At the r2SCAN meta-GGA level, Ag2CdSiSTe3 (Cm) (remark: doubtful) shows a Cd-site bond length averaged over the 3 nearest neighbours of 2.790 Å.